Simulation summary

compound, symmetry, system, functional, remark, result
alpha-cristobalite SiO2 (101) surface carrying 4.9 × 10¹⁴ single silanols/cm², -, "band of the Si-H stretch of SiH2 bonded to N and O (2 modes per cell) at the reacting site after the step O-SiMe3* + SiH2(NEt2)2 → O-SiH2(NEt2)* + SiMe3(NEt2) (earlier: SiMe3(NMe2) binds at O-H and loses NMe2 as HNMe2), 1.6 nm² surface cell", GGA-PBEsol, such values missed their lab check in r2SCAN+rVV10; the product may have lower forms, harmonic wavenumber (intensity-weighted mean) 2158 cm-1
Ge, Fd-3m, "ordered alloy with In on 1 of 16 Ge sites, neutral Ge15In cell of symmetry F-43m", RPBE, -, mean lattice constant a (of the host's cell) 5.880 Å
O vacancy near the Al2O3/In-terminated InAs(001) interface, -, "4.5 Å into the amorphous Al2O3 from interface 2, the lower cation-terminated (001) face of InAs against Al2O3, at a site bonded to 3 Al", TASK, one site in one model; includes a wider rearrangement of the stack; a nearby site is lower; a lower state of another sort isn't counted; a lower structure may be missing; the same calculation in HSE06 missed its lab check, effective correlation energy U (charge +1) -2.48 eV
perovskite SrTiO3 with 6 Sr replaced by Nd and 6 Ti by Al in a supercell of 8 formula units, -, "one quasi-random cell, stress-free, space group Amm2", DD-PBE0 on r2SCAN+rVV10 geometries, not checked against measurements; 4f levels left out, calculated band gap 4.8 eV